First-principles data

According to DFT-HSE06, RbScTe₂ [R-3m, rhombohedral] has a calculated band gap of 1.6 eV.
According to r²SCAN+rVV10, MgIn2S4 [Fd-3m] has a calculated band gap of 2.2 eV.